CdAl4As4S [R3m], +1% biaxial strain in the (10-10) plane / DFT-HSE06 / calculated band gap: 2.16 eV
LiCu2BiS4 [I-42m], -1.5% biaxial strain in the (001) plane / DFT-HSE06 / strain-induced change in total energy: 1.711 meV atom⁻¹ / direction-averaged in-plane stress σip (positive for tension): -0.861 GPa
MgZn2O3 [Imm2] / DFT-PBEsol (remark: without LO-TO splitting) / highest-frequency Γ mode without LO–TO splitting: 536 cm^-1
CdLuAsS [R3m] / AM05 / volume: 28.2 A^3/atom
Y2LuAlO [P4/mmm], at 15 GPa / DFT-PBEsol / volume: 17.6 A^3/atom
Ba1 Co1 La2 [R3m, no. 160] / DFT-HSE06 / calculated band gap: 0.00 eV
Ru2Mo3N5 [P-6m2] / PET-MAD-S 1.6 (machine-learned potential) / enthalpy of formation: -0.02 eV atom⁻¹
F2 Mn2 O1 Sr2 Te2 [I4/mmm, no. 139], at the lattice parameters of Sr2Mn2OSe2F2 / DFT-PBEsol / min. optical phonon freq. at Γ (imag. as negative): 84.55 cm^-1